Calculated properties

NaLaCoWO6 [P21] by r²SCAN+U and HSE06 => largest longitudinal e 0.74 C/m², largest longitudinal d 3.8 pC/N, largest shear d 5.5 pC/N, size of hydrostatic d 3.7 pC/N, largest longitudinal g 21.1 mV m/N, largest thickness coupling k2 1.3 %
Al9Si2O16(BO3) [Cm] by r²SCAN => largest longitudinal e 0.82 C/m², largest longitudinal d 4.9 pC/N, largest shear d 5.5 pC/N, size of hydrostatic d 2.2 pC/N, largest longitudinal g 72.0 mV m/N, largest thickness coupling k2 4.3 %
ZnInGaSe3S [P1] by r²SCAN+rVV10 and r²SCAN => largest longitudinal e 0.26 C/m², largest longitudinal d 4.2 pC/N, largest shear d 8.3 pC/N, size of hydrostatic d 0.3 pC/N, largest longitudinal g 48.7 mV m/N, largest thickness coupling k2 0.9 %
half-Heusler HfCoBi by r²SCAN => largest longitudinal e 0.75 C/m², largest longitudinal d 6.2 pC/N, largest shear d 10.7 pC/N, size of hydrostatic d 0.0 pC/N, largest longitudinal g 25.4 mV m/N, largest thickness coupling k2 1.1 %
CaIn2ZrO6 [R3] by r²SCAN => largest longitudinal e 0.31 C/m², largest longitudinal d 2.8 pC/N, largest shear d 6.2 pC/N, size of hydrostatic d 1.4 pC/N, largest longitudinal g 22.9 mV m/N, largest thickness coupling k2 0.3 %
Cu4TiSe4 [I-42m] by r²SCAN => largest longitudinal e 0.11 C/m², largest longitudinal d 1.6 pC/N, largest shear d 4.0 pC/N, size of hydrostatic d 0.0 pC/N, largest longitudinal g 16.9 mV m/N, largest thickness coupling k2 0.1 %
RbCO2N5 [Cc] by r²SCAN => largest longitudinal e 0.07 C/m², size of hydrostatic d 0.8 pC/N, largest thickness coupling k2 0.4 %, largest clamped film e31f 0.08 C/m², largest harvesting figure 0.19 GPa
GeSi7 [P-43m] by r²SCAN => largest longitudinal e 0.01 C/m², largest longitudinal d 0.1 pC/N, largest shear d 0.1 pC/N, size of hydrostatic d 0.0 pC/N, largest longitudinal g 0.6 mV m/N, largest thickness coupling k2 0.0 %
selenium monosulfide [P1] by r²SCAN+rVV10 and r²SCAN => largest longitudinal e 0.54 C/m², largest longitudinal d 76.2 pC/N, largest shear d 142 pC/N, size of hydrostatic d 13.2 pC/N, largest longitudinal g 682 mV m/N, largest thickness coupling k2 20.8 %
Mn6OF11 [Cm] by r²SCAN+U and HSE06 => largest longitudinal e 0.47 C/m², largest longitudinal d 4.3 pC/N, largest shear d 6.5 pC/N, size of hydrostatic d 1.6 pC/N, largest longitudinal g 56.9 mV m/N, largest thickness coupling k2 1.9 %
IrPS [P213] by r²SCAN => largest longitudinal e 0.10 C/m², largest longitudinal d 0.4 pC/N, largest shear d 0.8 pC/N, size of hydrostatic d 0.0 pC/N, largest longitudinal g 3.2 mV m/N, largest thickness coupling k2 0.0 %
Ag2SiSe3 [Cmc21] by r²SCAN+rVV10 and r²SCAN => largest longitudinal e 0.25 C/m², largest longitudinal d 7.3 pC/N, largest shear d 16.8 pC/N, largest longitudinal g 75.5 mV m/N, largest thickness coupling k2 1.1 %, largest shear thickness coupling k2 3.2 %
BeCN2 [Cm] by r²SCAN+rVV10 and r²SCAN => largest longitudinal e 0.28 C/m², largest longitudinal d 6.8 pC/N, largest shear d 7.0 pC/N, size of hydrostatic d 6.2 pC/N, largest longitudinal g 178 mV m/N, largest thickness coupling k2 3.8 %
Ca3ZnGe5O14 [P321] by r²SCAN => largest longitudinal e 0.11 C/m², largest longitudinal d 2.4 pC/N, largest shear d 5.6 pC/N, size of hydrostatic d 0.0 pC/N, largest longitudinal g 13.3 mV m/N, largest thickness coupling k2 0.0 %
LuY15O24 [C2] by r²SCAN => largest longitudinal e 0.03 C/m², largest longitudinal d 0.1 pC/N, largest shear d 0.3 pC/N, size of hydrostatic d 0.1 pC/N, largest longitudinal g 1.3 mV m/N, largest thickness coupling k2 0.0 %
Ag3SiF7 [Cm] by r²SCAN => largest longitudinal e 0.74 C/m², largest longitudinal g 512 mV m/N, largest thickness coupling k2 11.1 %, largest shear thickness coupling k2 49.5 %, largest clamped film e31f 1.50 C/m², largest harvesting figure 19.3 GPa
CrP2O7 [P21] by r²SCAN+U and HSE06 => largest longitudinal e 0.38 C/m², largest longitudinal d 3.2 pC/N, largest shear d 7.6 pC/N, size of hydrostatic d 2.4 pC/N, largest longitudinal g 49.4 mV m/N, largest thickness coupling k2 1.3 %
BaCu4TiO(PO4)4 [P4212] by r²SCAN and HSE06 => largest longitudinal e 0.00 C/m², largest longitudinal d 0.0 pC/N, largest shear d 0.1 pC/N, size of hydrostatic d 0.0 pC/N, largest longitudinal g 0.0 mV m/N, largest thickness coupling k2 0.0 %
TiVO4 [Pmn21] by r²SCAN+U and HSE06 => largest longitudinal e 0.82 C/m², largest longitudinal d 7.7 pC/N, largest shear d 18.8 pC/N, size of hydrostatic d 1.7 pC/N, largest longitudinal g 32.8 mV m/N, largest thickness coupling k2 1.3 %
RuSeS [P213] by r²SCAN => largest longitudinal e 0.04 C/m², largest longitudinal d 0.2 pC/N, largest shear d 0.4 pC/N, size of hydrostatic d 0.0 pC/N, largest longitudinal g 1.4 mV m/N, largest thickness coupling k2 0.0 %
LiSi2N3 [Cmc21] by r²SCAN => largest longitudinal e 0.83 C/m², largest longitudinal d 2.5 pC/N, largest shear d 3.7 pC/N, size of hydrostatic d 0.1 pC/N, largest longitudinal g 28.7 mV m/N, largest thickness coupling k2 2.0 %
SrCuPS4 [I-4] by r²SCAN+rVV10 and r²SCAN => largest longitudinal e 0.39 C/m², largest longitudinal d 19.9 pC/N, largest shear d 95.7 pC/N, size of hydrostatic d 0.0 pC/N, largest longitudinal g 173 mV m/N, largest thickness coupling k2 3.2 %
Bi2MgMnO6 [R3] by r²SCAN+U and HSE06 => largest longitudinal e 4.39 C/m², largest longitudinal d 39.2 pC/N, largest shear d 73.1 pC/N, size of hydrostatic d 22.8 pC/N, largest longitudinal g 74.3 mV m/N, largest thickness coupling k2 26.0 %
RbNbB2O6 [Pmn21] by r²SCAN => largest longitudinal e 0.29 C/m², largest longitudinal d 2.0 pC/N, largest shear d 5.0 pC/N, size of hydrostatic d 3.2 pC/N, largest longitudinal g 20.3 mV m/N, largest thickness coupling k2 0.7 %